Relaxed structures from a DFT study of La substituting for Hf at the (110) twin boundary in monoclinic HfO2

They can include metastable forms and reference structures, such as a clean host or a free molecule. Learned potentials proposed many of the starting structures, and made any amorphous part.

A periodic cell (Hf107LaO216, charge -1), relaxed in r2SCAN:
324
Lattice="9.7484 7.2311 0 -6.1364 7.2311 0 0 0 32.7046" pbc="T T T"
Hf 1.369 6.665 0.05
Hf -3.915 6.659 0.061
Hf 6.678 6.653 0.053
O 1.167 1.108 0.304
O 0.321 8.349 0.303
O 5.628 8.338 0.293
O -0.124 6.229 1.663
O 5.185 6.222 1.684
O -2.775 6.287 1.714
O 2.532 6.281 1.687
O 7.813 6.274 1.707
O 4.339 13.452 1.683
Hf -0.429 0.76 1.802
Hf -1.278 7.996 1.809
Hf 4.038 7.997 1.782
O 6.8 10.402 1.847
O 2.327 3.201 1.867
O 1.494 10.429 1.863
O -0.282 2.834 2.023
Hf -1.379 4.555 2.019
Hf 3.911 4.556 2.038
O -1.125 10.076 2.037
O 4.19 10.085 2.017
Hf 3.068 11.794 2.034
O 1.189 1.018 3.157
O 0.338 8.257 3.164
O 5.65 8.253 3.187
Hf -3.988 6.503 3.433
Hf 1.331 6.505 3.396
Hf 6.603 6.488 3.428
Hf 1.269 3.021 3.613
O 8.311 7.747 3.626
O -2.298 7.808 3.624
O 3.052 7.831 3.578
Hf 0.435 10.255 3.603
Hf 5.726 10.261 3.58
O -2.599 4.714 3.781
O 2.728 4.74 3.828
O 0.051 4.753 3.755
O 5.35 4.76 3.784
O 1.88 11.976 3.822
O 4.501 11.992 3.781
O -0.132 2.448 5.154
O 2.55 2.613 5.275
O 1.469 6.962 5.297
O -0.941 9.789 5.253
O 4.36 9.806 5.279
O 6.98 9.834 5.255
O 1.706 9.863 5.251
O -3.971 6.91 5.423
O 6.67 6.857 5.429
Hf -1.355 4.272 5.468
Hf 3.984 4.32 5.519
Hf 3.133 11.556 5.509
Hf 3.116 8.133 5.641
Hf -2.211 8.103 5.673
Hf 8.382 8.095 5.654
O -1.397 6.283 5.817
O 4.033 6.338 5.949
O 3.178 13.555 5.955
O 0.339 4.34 6.613
O 5.693 4.564 6.76
O 4.859 11.801 6.757
Hf 1.361 2.722 7.047
Hf 0.498 10.007 7.036
Hf 5.795 10.016 7.04
Hf -4.86 6.566 7.228
Hf 5.744 6.58 7.227
O -2.248 4.03 7.317
O 3.021 4.077 7.32
La 0.502 6.481 7.271
O 2.207 11.289 7.308
O 0.057 1.109 7.431
O 4.567 8.342 7.437
O -0.887 8.465 7.442
O -3.442 8.255 7.484
O 7.183 8.299 7.464
O 1.993 8.421 7.486
O -3.611 6.139 8.904
O 4.406 6.108 8.936
O 7.018 6.162 8.893
O 3.514 13.339 8.937
O 1.368 3.219 9.059
O -1.012 6.102 9.137
O 1.845 6.168 9.142
Hf -2.159 7.878 9.15
Hf 8.44 7.874 9.124
O 0.525 10.438 9.058
O 5.814 10.414 9.065
Hf 3.17 7.893 9.167
Hf -2.221 4.417 9.341
Hf 2.248 11.668 9.315
Hf 3.107 4.446 9.354
O -1.267 2.649 9.615
O -2.127 9.877 9.65
O 3.196 9.903 9.622
O 0.38 0.88 10.432
O -0.452 8.13 10.458
O 4.84 8.119 10.463
Hf -4.803 6.341 10.686
Hf 5.803 6.336 10.68
Hf 0.5 6.352 10.769
Hf 0.457 2.895 10.862
O -3.132 7.617 10.925
O 7.481 7.61 10.911
Hf -0.39 10.13 10.853
Hf 4.899 10.142 10.863
O 2.16 7.723 10.967
O -3.405 4.608 11.111
O -0.731 4.628 11.144
O 1.891 4.574 11.149
O 4.541 4.673 11.086
O 1.052 11.85 11.099
O 3.696 11.904 11.086
O 6.159 9.721 12.543
O -0.926 2.46 12.594
O 1.698 2.463 12.556
O -1.769 9.71 12.591
O 0.855 9.74 12.556
O 3.534 9.727 12.598
O -4.698 6.642 12.73
O 5.895 6.645 12.722
Hf -2.135 4.199 12.759
Hf 3.151 4.199 12.768
O 0.615 6.646 12.774
Hf 2.302 11.442 12.757
Hf -3.014 7.958 12.917
Hf 2.298 7.98 12.94
Hf 7.58 7.959 12.911
O -2.009 6.215 13.132
O 3.281 6.219 13.136
O 2.436 13.448 13.136
Hf 0.519 2.665 14.334
Hf -0.32 9.908 14.335
Hf 4.98 9.911 14.331
O -0.608 4.376 14.363
O 4.691 4.384 14.36
O 3.846 11.615 14.36
O -3.219 4.071 14.487
O 2.074 4.062 14.487
Hf 4.874 6.468 14.542
O 1.234 11.308 14.488
Hf -0.43 6.467 14.569
O -4.215 8.17 14.631
O 1.081 8.195 14.646
O 6.378 8.177 14.621
Hf 4.031 13.696 14.551
O -0.735 0.994 14.664
O -1.578 8.23 14.663
O 3.727 8.234 14.665
O -2.031 6.129 16.038
O 3.266 6.127 16.028
O 2.425 13.36 16.035
Hf -3.077 7.815 16.289
Hf 2.226 7.813 16.294
Hf 7.514 7.812 16.283
O 1.044 2.745 16.387
Hf -2.625 4.182 16.427
Hf 2.669 4.185 16.426
O -4.715 6.402 16.366
O 0.584 6.4 16.369
O 5.874 6.406 16.361
O 0.195 9.995 16.387
O 5.497 9.98 16.384
Hf 1.827 11.419 16.427
O -1.574 2.501 16.716
O -2.418 9.735 16.717
O 2.877 9.736 16.717
O -3.768 4.563 18.09
O -1.133 4.619 18.079
O 1.527 4.563 18.091
O 4.161 4.62 18.079
O 0.686 11.8 18.093
O 3.321 11.85 18.081
Hf 0.021 2.855 18.182
O 6.999 7.661 18.248
Hf -0.821 10.089 18.183
Hf 4.474 10.087 18.181
O -3.592 7.661 18.251
O 1.701 7.661 18.252
Hf -5.173 6.291 18.405
Hf 0.122 6.29 18.41
Hf 5.418 6.292 18.403
O 4.324 8.012 18.445
O -0.125 0.782 18.453
O -0.968 8.013 18.45
O -1.586 2.603 19.599
O -2.427 9.835 19.6
O 2.869 9.835 19.6
Hf -2.569 4.352 19.804
Hf 2.727 4.353 19.805
Hf 1.886 11.584 19.805
O 1.031 3.055 20.01
Hf -2.541 7.824 19.972
Hf 2.755 7.824 19.973
Hf 8.049 7.823 19.971
O 0.19 10.286 20.01
O 5.484 10.284 20.009
O -3.991 6.1 20.199
O -1.33 6.087 20.162
O 1.304 6.1 20.2
O 3.965 6.088 20.162
O 6.598 6.102 20.199
O 3.123 13.318 20.163
O -3.809 8.236 21.62
O 1.486 8.236 21.62
O 6.781 8.237 21.62
O -0.316 1.051 21.655
O -1.158 8.282 21.655
O 4.137 8.282 21.654
O -2.667 3.993 21.809
O 2.627 3.993 21.809
O 1.786 11.224 21.809
Hf -5.25 6.516 21.867
Hf 0.045 6.516 21.869
Hf 5.34 6.516 21.867
Hf 0.939 2.727 22.031
Hf 0.098 9.959 22.031
Hf 5.393 9.958 22.031
O -0.013 4.505 22.294
O 5.282 4.505 22.293
O 4.441 11.736 22.293
O -1.672 6.27 23.117
O 3.623 6.27 23.117
O 2.782 13.501 23.117
Hf -2.604 8.055 23.387
Hf 2.691 8.055 23.386
Hf 7.986 8.055 23.386
Hf -1.709 4.262 23.58
Hf 3.586 4.263 23.58
Hf 2.744 11.494 23.58
O -4.321 6.815 23.653
O 0.974 6.815 23.654
O 6.269 6.815 23.653
O -0.497 2.497 23.777
O 2.153 2.539 23.822
O -1.338 9.728 23.777
O 3.957 9.727 23.777
O 1.311 9.77 23.821
O 6.606 9.771 23.821
O -2.981 4.698 25.226
O 2.314 4.698 25.226
O 1.472 11.929 25.225
O -0.332 4.74 25.269
O 4.963 4.74 25.268
O 4.122 11.971 25.268
O -2.645 7.655 25.396
O 2.65 7.654 25.395
O 7.945 7.654 25.395
Hf 0.881 2.974 25.471
Hf 0.039 10.205 25.47
Hf 5.334 10.206 25.471
Hf -4.362 6.413 25.666
Hf 0.933 6.413 25.666
Hf 6.228 6.413 25.665
O 0.841 0.967 25.927
O 0 8.198 25.928
O 5.295 8.198 25.927
O -0.813 2.733 26.756
O -1.655 9.964 26.757
O 3.64 9.964 26.756
Hf -1.767 4.51 27.02
Hf 3.527 4.509 27.021
Hf 2.686 11.741 27.019
O 1.842 3.24 27.237
Hf -1.715 7.951 27.186
Hf 3.581 7.951 27.185
Hf 8.876 7.951 27.185
O 1.001 10.472 27.235
O 6.296 10.472 27.237
O -3.156 6.232 27.428
O -0.512 6.186 27.392
O 2.138 6.233 27.428
O 4.782 6.187 27.391
O 7.433 6.232 27.427
O 3.942 13.418 27.391
O 0.503 1.145 28.884
O -2.971 8.363 28.853
O -0.339 8.375 28.884
O 2.324 8.364 28.852
O 4.956 8.376 28.884
O 7.619 8.364 28.851
O -1.863 4.189 29.039
O 3.431 4.189 29.039
O 2.589 11.421 29.036
Hf -4.421 6.643 29.083
Hf 0.872 6.644 29.08
Hf 6.167 6.643 29.081
Hf 1.737 2.884 29.244
Hf 0.895 10.116 29.241
Hf 6.192 10.115 29.242
O 0.752 4.633 29.441
O 6.045 4.632 29.439
O 5.207 11.863 29.44
O -0.692 6.459 30.619
O 4.598 6.457 30.615
O 3.757 13.687 30.607
Hf -1.796 8.176 30.657
Hf 3.499 8.177 30.651
Hf 8.796 8.175 30.652
O -3.371 6.802 30.804
O 1.926 6.8 30.799
O 7.221 6.798 30.798
O 2.939 2.671 30.947
Hf -0.846 4.378 30.869
Hf 4.447 4.377 30.871
O 2.099 9.906 30.944
O 7.395 9.9 30.948
Hf 3.605 11.611 30.868
O 0.304 2.617 30.962
O -0.537 9.848 30.959
O 4.757 9.849 30.96
O 0.761 4.727 32.322
O 6.056 4.726 32.318
O 5.21 11.964 32.317
Hf 1.803 3.042 32.622
Hf 0.964 10.275 32.616
Hf 6.251 10.279 32.611
O 3.451 4.441 32.677
O -1.859 4.464 32.666
O -2.287 8.085 32.694
O 3.003 8.094 32.687
O 8.313 8.066 32.689
O 2.603 11.689 32.672

A periodic cell (Hf107LaO216, charge -1), relaxed in r2SCAN:
324
Lattice="9.7484 7.2311 0 -6.1364 7.2311 0 0 0 32.7046" pbc="T T T"
Hf 1.389 6.648 0.062
Hf -3.914 6.651 0.058
Hf 6.683 6.651 0.068
O 1.182 1.105 0.324
O 0.343 8.334 0.314
O 5.635 8.334 0.316
O -0.111 6.233 1.689
O 5.183 6.237 1.687
O -2.769 6.267 1.705
O 2.527 6.292 1.72
O 7.818 6.285 1.73
O 4.333 13.459 1.687
Hf -0.426 0.763 1.81
Hf -1.258 7.995 1.783
Hf 4.029 7.997 1.802
O 2.373 3.171 1.865
O 1.53 10.392 1.865
O 6.825 10.386 1.864
O -0.244 2.847 1.995
Hf -1.368 4.554 2.017
Hf 3.929 4.566 2.019
O -1.082 10.086 1.992
O 4.213 10.078 1.995
Hf 3.08 11.783 2.022
O 1.167 1.012 3.216
O 0.321 8.247 3.22
O 5.624 8.245 3.215
Hf -3.986 6.482 3.412
Hf 1.326 6.504 3.435
Hf 6.617 6.503 3.441
Hf 1.297 3.032 3.584
O -2.303 7.815 3.579
O 3.01 7.819 3.622
O 8.302 7.816 3.631
Hf 0.446 10.264 3.593
Hf 5.757 10.251 3.595
O -2.544 4.722 3.796
O 0.081 4.753 3.761
O 2.75 4.768 3.796
O 5.374 4.771 3.758
O 1.9 11.973 3.81
O 4.526 11.967 3.755
O 2.556 2.657 5.203
O -0.957 9.834 5.208
O 1.717 9.854 5.241
O -0.093 2.558 5.266
O 4.364 9.789 5.266
O 7.008 9.843 5.253
O -3.849 6.739 5.385
O 1.443 6.846 5.427
O 6.715 6.853 5.441
Hf -1.299 4.332 5.499
Hf 3.99 4.336 5.49
Hf 3.161 11.552 5.489
Hf -2.189 8.11 5.583
Hf 3.115 8.121 5.666
Hf 8.393 8.126 5.672
O -1.237 6.332 5.895
O 4.068 6.351 5.921
O 3.22 13.574 5.89
O 0.438 4.585 6.702
O 5.714 4.582 6.738
O 4.864 11.79 6.731
Hf 1.341 2.785 6.998
Hf 0.533 10.045 7.011
Hf 5.812 10.025 7.037
Hf -4.859 6.569 7.186
Hf 0.471 6.584 7.202
Hf 5.756 6.588 7.228
O -3.534 8.294 7.21
O -0.676 8.361 7.215
O -2.214 4.024 7.294
O 3.08 4.012 7.293
O 2.246 11.279 7.287
O 0.042 1.123 7.416
O 1.922 8.323 7.448
O 4.546 8.354 7.415
O 7.178 8.3 7.459
O -3.682 6.041 8.867
O -0.802 5.997 8.91
O 4.391 6.122 8.921
O 1.753 6.208 8.868
O 7.013 6.163 8.889
O 3.493 13.351 8.915
O 1.428 3.153 9.033
O 0.56 10.432 9.036
O 5.853 10.404 9.044
Hf 3.172 7.896 9.124
Hf 8.452 7.883 9.125
La -2.191 7.981 9.081
Hf -2.186 4.455 9.316
Hf 3.087 4.509 9.305
Hf 2.265 11.678 9.312
O -1.244 2.667 9.591
O 3.201 9.893 9.595
O -2.027 10.123 9.738
O 0.414 0.892 10.404
O 4.881 8.139 10.398
O -0.293 8.179 10.536
Hf -4.804 6.329 10.711
Hf 0.523 6.359 10.679
Hf 5.814 6.367 10.698
Hf 0.464 2.911 10.833
Hf 4.927 10.137 10.843
O 2.282 7.552 10.929
O 7.525 7.606 10.923
Hf -0.334 10.19 10.885
O -3.395 4.6 11.101
O 1.899 4.618 11.077
O -0.747 4.673 11.1
O -3.158 7.501 11.054
O 1.08 11.859 11.097
O 3.7 11.887 11.073
O 4.58 4.783 11.199
O 1.719 2.491 12.524
O 6.18 9.717 12.53
O -0.902 2.472 12.568
O -1.74 9.71 12.598
O 0.91 9.749 12.572
O 3.559 9.702 12.571
Hf -2.124 4.208 12.749
Hf 3.178 4.211 12.739
O 0.611 6.653 12.729
O 5.886 6.714 12.726
O -4.739 6.629 12.774
Hf 2.334 11.432 12.772
Hf 2.3 7.959 12.919
Hf 7.594 7.974 12.924
Hf -3.019 7.958 12.956
O -2.024 6.206 13.187
O 3.26 6.213 13.194
O 2.412 13.441 13.164
Hf 0.537 2.676 14.315
O -0.566 4.385 14.319
O 4.727 4.396 14.333
Hf -0.309 9.908 14.334
Hf 4.992 9.9 14.319
O 3.867 11.608 14.34
O -3.184 4.036 14.489
O 2.118 4.033 14.485
Hf -0.41 6.466 14.543
O 1.258 11.294 14.504
Hf 4.878 6.471 14.551
O 1.087 8.176 14.637
O 6.384 8.188 14.644
Hf 4.022 13.697 14.57
O -0.736 1.009 14.668
O -4.22 8.182 14.664
O -1.564 8.233 14.688
O 3.722 8.241 14.668
O -2.01 6.115 16.049
O 3.281 6.125 16.048
O 2.432 13.357 16.059
Hf -3.057 7.799 16.302
Hf 2.226 7.804 16.291
Hf 7.518 7.811 16.298
O 1.002 2.788 16.381
Hf -2.648 4.187 16.439
Hf 2.649 4.188 16.434
O -4.692 6.371 16.371
O 0.597 6.38 16.363
O 5.882 6.398 16.369
O 0.176 9.996 16.391
O 5.462 10.003 16.385
Hf 1.813 11.415 16.444
O -1.604 2.505 16.738
O -2.444 9.736 16.734
O 2.854 9.73 16.739
O -3.783 4.557 18.111
O -1.148 4.615 18.097
O 1.512 4.561 18.108
O 4.147 4.615 18.095
O 0.669 11.794 18.107
O 3.306 11.845 18.096
Hf 0.005 2.855 18.185
Hf -0.839 10.085 18.188
Hf 4.459 10.083 18.188
O -3.611 7.663 18.257
O 1.686 7.66 18.253
O 6.978 7.665 18.259
O -0.146 0.775 18.444
Hf -5.185 6.286 18.406
Hf 0.111 6.286 18.4
Hf 5.404 6.288 18.405
O -0.992 8.005 18.439
O 4.307 8.008 18.452
O -1.594 2.6 19.617
O -2.437 9.83 19.616
O 2.857 9.831 19.616
Hf -2.58 4.347 19.815
Hf 2.714 4.348 19.812
Hf 1.871 11.579 19.814
O 1.021 3.043 20.018
Hf -2.557 7.819 19.976
Hf 2.736 7.819 19.974
Hf 8.033 7.82 19.976
O 0.178 10.274 20.018
O 5.474 10.273 20.02
O -4.009 6.099 20.205
O -1.347 6.088 20.173
O 1.285 6.1 20.204
O 3.948 6.086 20.173
O 6.581 6.098 20.206
O 3.107 13.318 20.173
O -3.824 8.23 21.629
O 1.471 8.231 21.629
O 6.766 8.23 21.629
O -0.331 1.045 21.666
O -1.173 8.277 21.665
O 4.121 8.276 21.666
O -2.686 3.991 21.821
O 2.609 3.991 21.82
O 1.767 11.222 21.82
Hf -5.266 6.511 21.872
Hf 0.029 6.512 21.87
Hf 5.324 6.512 21.872
Hf 0.924 2.723 22.036
Hf 0.082 9.953 22.037
Hf 5.377 9.953 22.037
O -0.031 4.499 22.3
O 5.264 4.499 22.3
O 4.423 11.73 22.301
O -1.685 6.265 23.129
O 3.61 6.265 23.13
O 2.768 13.496 23.13
Hf -2.618 8.05 23.391
Hf 2.676 8.05 23.391
Hf 7.971 8.05 23.391
Hf -1.724 4.258 23.586
Hf 3.57 4.257 23.585
Hf 2.729 11.488 23.586
O -4.335 6.808 23.661
O 0.959 6.808 23.661
O 6.254 6.808 23.661
O -0.512 2.492 23.788
O 2.137 2.534 23.83
O -1.353 9.723 23.788
O 3.941 9.723 23.789
O 1.296 9.765 23.831
O 6.591 9.765 23.831
O -2.996 4.692 25.235
O 2.298 4.692 25.235
O 1.457 11.923 25.235
O -0.347 4.735 25.28
O 4.948 4.735 25.279
O 4.106 11.967 25.28
O -2.659 7.648 25.403
O 2.636 7.648 25.404
O 7.93 7.648 25.404
Hf 0.866 2.969 25.476
Hf 0.024 10.201 25.477
Hf 5.319 10.2 25.477
Hf -4.376 6.408 25.67
Hf 0.919 6.408 25.67
Hf 6.213 6.408 25.671
O 0.828 0.962 25.939
O -0.014 8.193 25.939
O 5.281 8.193 25.939
O -0.83 2.727 26.765
O -1.672 9.958 26.764
O 3.623 9.959 26.765
Hf -1.783 4.504 27.025
Hf 3.512 4.505 27.025
Hf 2.67 11.736 27.026
O 1.824 3.238 27.247
Hf -1.73 7.947 27.188
Hf 3.565 7.947 27.19
Hf 8.859 7.947 27.19
O 0.983 10.47 27.248
O 6.278 10.469 27.247
O -3.171 6.227 27.437
O -0.528 6.181 27.402
O 2.124 6.227 27.437
O 4.767 6.181 27.402
O 7.419 6.226 27.437
O 3.926 13.412 27.403
O 0.486 1.143 28.895
O -2.989 8.362 28.857
O -0.355 8.375 28.895
O 2.306 8.363 28.858
O 4.94 8.375 28.894
O 7.601 8.36 28.858
O -1.876 4.178 29.047
O 3.42 4.178 29.047
O 2.578 11.411 29.048
Hf -4.44 6.639 29.084
Hf 0.856 6.639 29.085
Hf 6.151 6.64 29.086
Hf 1.724 2.879 29.251
Hf 0.883 10.111 29.252
Hf 6.177 10.11 29.251
O 0.742 4.628 29.456
O 6.036 4.628 29.457
O 5.194 11.859 29.456
O -0.716 6.45 30.609
O 4.578 6.45 30.606
Hf -1.807 8.173 30.647
O 3.741 13.682 30.614
Hf 3.487 8.172 30.652
Hf 8.781 8.171 30.654
O -3.385 6.8 30.804
O 1.908 6.801 30.806
O 7.202 6.801 30.809
Hf -0.864 4.374 30.873
Hf 4.43 4.377 30.874
Hf 3.589 11.607 30.875
O 0.29 2.612 30.978
O 2.924 2.668 30.965
O -0.553 9.844 30.977
O 4.742 9.844 30.976
O 2.083 9.9 30.966
O 7.377 9.894 30.963
O 0.733 4.728 32.339
O 6.026 4.73 32.34
O 5.186 11.958 32.339
Hf 1.782 3.046 32.629
Hf 0.939 10.28 32.629
Hf 6.236 10.274 32.629
O -1.879 4.466 32.67
O 3.408 4.485 32.67
O -2.272 8.064 32.688
O 3.027 8.062 32.691
O 8.322 8.058 32.696
O 2.567 11.712 32.673

A periodic cell (Hf107LaO216, charge -1), relaxed in r2SCAN:
324
Lattice="9.7484 7.2311 0 -6.1364 7.2311 0 0 0 32.7046" pbc="T T T"
Hf -3.92 6.66 0.066
Hf 1.371 6.667 0.069
Hf 6.668 6.659 0.062
O 1.172 1.114 0.315
O 5.621 8.342 0.314
O 0.323 8.352 0.313
O -0.121 6.242 1.679
O 5.172 6.231 1.691
O -2.782 6.284 1.714
O 2.515 6.302 1.72
O 7.806 6.276 1.71
O 4.329 13.466 1.692
Hf -0.43 0.776 1.803
Hf -1.277 8.001 1.811
Hf 4.02 8 1.806
O 2.339 3.204 1.879
O 1.503 10.413 1.861
O 6.807 10.409 1.866
O -0.263 2.856 1.991
Hf -1.376 4.567 2.024
O -1.121 10.084 2.04
O 4.188 10.078 2.011
Hf 3.073 11.79 2.025
Hf 3.904 4.57 2.051
O 1.174 1.03 3.192
O 5.628 8.247 3.196
O 0.331 8.261 3.197
Hf -3.992 6.504 3.432
Hf 1.315 6.508 3.443
Hf 6.603 6.493 3.423
Hf 1.283 3.038 3.617
O -2.281 7.779 3.621
O 3.016 7.816 3.629
O 8.297 7.779 3.61
Hf 0.445 10.261 3.601
Hf 5.745 10.254 3.6
O -2.574 4.749 3.807
O 0.059 4.782 3.751
O 2.726 4.804 3.833
O 5.36 4.759 3.776
O 1.885 11.966 3.807
O 4.52 11.972 3.764
O 2.655 2.637 5.143
O -0.203 2.561 5.152
O 1.721 9.856 5.248
O -0.895 9.8 5.297
O 4.362 9.78 5.269
O 6.973 9.843 5.256
O -3.926 6.883 5.415
O 1.39 6.94 5.426
O 6.688 6.875 5.423
Hf 4.01 4.336 5.519
Hf -1.321 4.37 5.482
Hf 3.148 11.538 5.485
Hf 8.38 8.087 5.642
Hf -2.2 8.146 5.655
Hf 3.104 8.128 5.666
O 3.217 13.521 5.833
O -1.285 6.39 5.905
O 4.062 6.364 5.925
O 0.37 4.744 6.622
O 5.788 4.61 6.706
O 4.88 11.774 6.739
Hf 0.521 10.034 7.025
Hf 5.812 9.995 7.028
La 1.275 2.762 7.13
Hf -4.833 6.512 7.207
Hf 0.442 6.632 7.213
Hf 5.749 6.591 7.221
O -2.206 4.014 7.298
O 2.26 11.245 7.31
O -0.049 0.878 7.409
O 3.237 4.123 7.366
O -0.755 8.384 7.44
O 4.523 8.361 7.432
O -3.337 8.122 7.473
O 1.901 8.327 7.472
O 7.15 8.296 7.465
O -3.577 6.088 8.917
O -0.91 6.094 8.931
O 1.743 6.168 8.889
O 7.036 6.151 8.887
O 4.415 6.145 8.95
O 0.539 10.443 9.046
O 3.547 13.287 8.967
Hf -2.115 7.847 9.136
Hf 8.454 7.837 9.115
Hf 3.162 7.875 9.126
O 5.858 10.403 9.058
O 1.481 3.298 9.298
Hf -2.185 4.417 9.316
Hf 2.27 11.65 9.321
Hf 3.165 4.459 9.371
O -1.198 2.638 9.534
O -2.077 9.863 9.612
O 3.202 9.877 9.612
O 0.398 0.87 10.421
O -0.416 8.105 10.428
O 4.853 8.116 10.45
Hf -4.782 6.318 10.678
Hf 0.535 6.316 10.684
Hf 5.822 6.345 10.682
Hf -0.372 10.112 10.837
Hf 0.446 2.884 10.909
O -3.093 7.59 10.91
O 2.209 7.612 10.916
O 7.493 7.612 10.92
Hf 4.921 10.121 10.85
O -3.387 4.591 11.106
O -0.752 4.648 11.077
O 4.571 4.663 11.077
O 1.071 11.843 11.097
O 3.718 11.877 11.097
O 1.924 4.719 11.214
O 0.878 9.719 12.531
O 6.164 9.71 12.542
O -0.933 2.467 12.602
O 1.716 2.479 12.551
O -1.752 9.703 12.573
O 3.54 9.696 12.581
O -4.69 6.653 12.718
O 0.586 6.688 12.719
O 5.897 6.652 12.723
Hf 2.325 11.427 12.745
Hf -2.139 4.203 12.757
Hf 3.171 4.214 12.771
Hf -3 7.96 12.906
Hf 2.294 7.962 12.909
Hf 7.584 7.952 12.919
O -2.019 6.21 13.142
O 2.44 13.441 13.137
O 3.286 6.224 13.165
Hf 0.532 2.669 14.343
O -0.564 4.39 14.315
O 4.733 4.39 14.332
Hf -0.305 9.9 14.316
Hf 4.984 9.9 14.324
O 3.884 11.615 14.317
O -3.188 4.044 14.489
O 2.11 4.042 14.497
Hf -0.412 6.471 14.538
O 1.272 11.27 14.483
Hf 4.043 13.693 14.538
Hf 4.885 6.471 14.551
O -4.203 8.169 14.628
O 1.093 8.18 14.632
O 6.387 8.171 14.635
O -0.722 0.992 14.664
O -1.569 8.232 14.656
O 3.731 8.236 14.671
O -2.015 6.118 16.027
O 3.283 6.119 16.036
O 2.439 13.345 16.027
Hf -3.063 7.801 16.283
Hf 2.233 7.803 16.285
Hf 7.532 7.799 16.29
O 1.027 2.757 16.387
Hf -2.638 4.184 16.437
Hf 2.664 4.184 16.441
O -4.701 6.385 16.357
O 0.594 6.391 16.356
O 5.893 6.388 16.364
O 0.179 9.996 16.378
O 5.476 9.996 16.382
Hf 1.814 11.412 16.434
O -1.586 2.502 16.714
O -2.43 9.728 16.723
O 2.862 9.732 16.725
O -3.779 4.56 18.101
O -1.143 4.615 18.083
O 1.517 4.559 18.1
O 4.154 4.615 18.085
O 0.675 11.79 18.1
O 3.311 11.847 18.084
Hf 0.01 2.853 18.187
O -3.596 7.652 18.245
O 1.699 7.654 18.247
O 6.993 7.657 18.249
Hf -0.83 10.083 18.182
Hf 4.463 10.084 18.184
O -0.138 0.776 18.439
Hf -5.179 6.287 18.4
Hf 0.117 6.288 18.399
Hf 5.412 6.288 18.403
O -0.976 8.008 18.444
O 4.319 8.008 18.445
O -1.595 2.599 19.601
O -2.436 9.83 19.602
O 2.859 9.83 19.604
Hf -2.578 4.349 19.812
Hf 2.718 4.348 19.812
Hf 1.876 11.579 19.81
O 1.021 3.047 20.014
Hf -2.552 7.819 19.972
Hf 2.743 7.819 19.973
Hf 8.038 7.819 19.975
O 0.18 10.278 20.013
O 5.475 10.279 20.014
O -4.003 6.1 20.199
O -1.34 6.086 20.163
O 1.292 6.099 20.199
O 3.954 6.085 20.165
O 6.587 6.1 20.2
O 3.113 13.318 20.164
O -3.819 8.233 21.622
O 1.476 8.232 21.622
O 6.771 8.233 21.623
O -0.327 1.048 21.657
O -1.169 8.279 21.657
O 4.126 8.278 21.658
O -2.679 3.99 21.814
O 2.616 3.99 21.814
O 1.774 11.222 21.813
Hf -5.261 6.514 21.869
Hf 0.034 6.514 21.869
Hf 5.329 6.513 21.87
Hf 0.928 2.724 22.037
Hf 0.086 9.956 22.034
Hf 5.381 9.956 22.035
O -0.025 4.502 22.296
O 5.27 4.502 22.296
O 4.429 11.733 22.296
O -1.683 6.267 23.12
O 3.612 6.267 23.121
O 2.77 13.499 23.12
Hf -2.615 8.052 23.39
Hf 2.679 8.052 23.39
Hf 7.974 8.053 23.39
Hf -1.721 4.26 23.585
Hf 3.574 4.26 23.586
Hf 2.733 11.492 23.584
O -4.334 6.814 23.657
O 0.961 6.813 23.657
O 6.256 6.814 23.657
O -0.508 2.494 23.782
O 2.141 2.538 23.827
O -1.35 9.725 23.781
O 3.945 9.726 23.781
O 1.299 9.769 23.825
O 6.594 9.769 23.826
O -2.994 4.697 25.231
O 2.301 4.696 25.232
O 1.46 11.928 25.229
O -0.344 4.739 25.273
O 4.951 4.739 25.273
O 4.109 11.971 25.273
O -2.656 7.652 25.4
O 2.638 7.652 25.399
O 7.934 7.652 25.399
Hf 0.869 2.974 25.478
Hf 0.026 10.205 25.475
Hf 5.321 10.205 25.476
Hf -4.374 6.413 25.67
Hf 0.92 6.413 25.67
Hf 6.215 6.412 25.67
O 0.83 0.967 25.935
O -0.013 8.198 25.934
O 5.283 8.198 25.934
O -0.829 2.732 26.758
O -1.671 9.963 26.759
O 3.624 9.963 26.758
Hf -1.781 4.509 27.026
Hf 3.513 4.508 27.028
Hf 2.672 11.741 27.024
O 1.825 3.244 27.246
Hf -1.729 7.952 27.192
Hf 3.566 7.951 27.19
Hf 8.861 7.952 27.191
O 0.984 10.476 27.242
O 6.278 10.475 27.244
O -3.17 6.234 27.434
O -0.526 6.186 27.397
O 2.125 6.232 27.433
O 4.769 6.186 27.396
O 7.419 6.233 27.433
O 3.928 13.418 27.397
O 0.488 1.149 28.891
O -2.986 8.368 28.859
O -0.354 8.38 28.888
O 2.309 8.366 28.855
O 4.941 8.378 28.889
O 7.603 8.367 28.856
O -1.875 4.185 29.043
O 3.419 4.186 29.047
O 2.578 11.419 29.041
Hf -4.437 6.646 29.087
Hf 0.857 6.647 29.087
Hf 6.151 6.644 29.086
Hf 0.88 10.118 29.248
Hf 1.724 2.886 29.255
Hf 6.178 10.115 29.251
O 0.74 4.636 29.451
O 6.033 4.634 29.451
O 5.196 11.866 29.451
O -0.718 6.459 30.607
O 4.579 6.457 30.614
O 3.738 13.688 30.609
Hf -1.811 8.179 30.66
Hf 3.484 8.178 30.657
Hf 8.781 8.178 30.656
O -3.389 6.808 30.808
O 1.903 6.812 30.809
O 7.202 6.807 30.805
Hf -0.863 4.382 30.875
Hf 4.429 4.38 30.883
Hf 3.592 11.612 30.872
O 0.288 2.62 30.973
O 2.922 2.677 30.966
O 4.744 9.85 30.97
O -0.553 9.851 30.969
O 2.084 9.906 30.953
O 7.377 9.904 30.96
O 0.738 4.74 32.33
O 6.034 4.732 32.33
O 5.19 11.964 32.334
Hf 1.78 3.058 32.639
Hf 0.947 10.282 32.621
Hf 6.237 10.282 32.629
O -1.877 4.474 32.671
O 3.421 4.471 32.685
O -2.283 8.075 32.697
O 3.01 8.082 32.694
O 8.308 8.069 32.693
O 2.583 11.699 32.671
